First-principles data

Q: What does r2SCAN on r2SCAN+rVV10 geometries give for a surface Al atom (bonded to H and 6 Al; 0.3 Å above the adsorbate-free surface's top heavy atom) beside the adsorbed product of the step SiH3* → SiH2* + H* (earlier: SiH4 dissociates at its bond to H) on bare Al(111) (coverage 0.91 per nm²) (remark: the product may have lower forms)?
A: The Al Bader charge (ground state) is 0.92 e and the Bader charge on core-ionised Al, counting the hole's positive charge is -0.47 e.

Task: estimate the r2SCAN meta-GGA result for a nearest-neighbor La_Al–O_i pair in α-Al2O3 (charge -2, atom: Al with 6 O at 1.86 to 1.92 Å, 3.3 Å from the defect).
Answer: net Bader charge on Al in the ground state 2.51 e and Δq_Bader(Al) relative to the pristine bulk 0.00 e

Q: What does r2SCAN on r2SCAN+rVV10 geometries give for a surface Al atom (bonded to 3 N, and to N of the adsorbate; level with the adsorbate-free surface's top heavy atom) beside intact adsorbed SiH3(NiPr2) on bare AlN(10-10) (coverage 1.08 per nm²) (remark: at best metastable, as a reacted form is lower)?
A: The Al Bader charge (ground state) is 2.38 e and the Bader charge on core-ionised Al, counting the hole's positive charge is 2.59 e.